First-principles data

- amorphous HfOF2, reaction HfBr2* + F* + SiBr4(g) → HfBr3* + SiFBr3(g) at a top Hf atom (originally bonded to 6 F), 1.39 nm² cell: ωB97M-V//r2SCAN+rVV10 (remark: not checked against measurements; a state may be metastable; one site of one small amorphous model) reaction energy of the ligand's uptake -0.18 eV
- GaF$_{3}$(01$\bar{1}$2) + 1 GaF$_{3}$ unit, reaction Ga(hfac)2* + F* + Hhfac(g) → Ga(hfac)3* + HF(g) at the added Ga atom (originally bonded to 6 F), 2.01 nm² cell: RPBE//r2SCAN+rVV10 (remark: not checked against measurements; a state may be metastable) reaction energy of the ligand's uptake 2.11 eV
- HfF$_{4}$(100) + 1 HfF$_{4}$ unit, reaction Hf* + NH3(g) → Hf(NH3)* at the added Hf atom (originally bonded to 6 F), 1.52 nm² cell: RPBE//r2SCAN+rVV10 (remark: not checked against measurements) reaction energy of the ligand's uptake -0.72 eV
- β-ZrF$_{4}$(100) with one ZrF$_{4}$ adunit, reaction Zr* + pyridine(g) → Zr(py)* (py = pyridine) at the added Zr atom (originally bonded to 6 F), 1.54 nm² cell: HSE06-D3(BJ)//r2SCAN+rVV10 (remark: not checked against measurements) reaction energy of the ligand's uptake -1.78 eV
- MgCl2(10-14), reaction Mg(CH3CN)* + CH3CN(g) → Mg(CH3CN)2* at a top Mg atom (originally bonded to 5 Cl), 1.56 nm² cell: ωB97M-V//r2SCAN+rVV10 (remark: not checked against measurements; a state may be metastable) reaction energy of the ligand's uptake -0.65 eV
- (10$\bar{1}$4) facet of NiCl$_{2}$, reaction Ni(NMe3)* + NMe3(g) → Ni(NMe3)2* at a top Ni atom (originally bonded to 5 Cl), 1.44 nm² cell: ωB97M-V//r2SCAN+rVV10 (remark: not checked against measurements) reaction energy of the ligand's uptake 0.02 eV
- fluorinated m-HfO$_{2}$($\bar{1}$11) with 18.3 F/nm², reaction Hf(py)* + pyridine(g) → Hf(py)2* (py = pyridine) at a top Hf atom (originally bonded to already come out onto the surface, 6.3 Å from its site, and has 6 F), in a rebuilt form of the surface, 1.31 nm² cell: RPBE//r2SCAN+rVV10 (remark: not checked against measurements; crowded by its periodic images; the surface has many rebuilt forms, and lower ones may exist; the surface is metastable, as it has a lower form) reaction energy of the ligand's uptake -0.89 eV
- m-HfO$_{2}$($\bar{1}$11) chlorinated to 9.2 Cl per nm², reaction Hf* + CO(g) → Hf(CO)* at a top Hf atom (originally bonded to 4 O and 3 Cl), 1.31 nm² cell: HSE06-D3(BJ)//r2SCAN+rVV10 (remark: not checked against measurements; includes the strain of a crowded layer; may include a rearrangement of the surface) reaction energy of the ligand's uptake -0.35 eV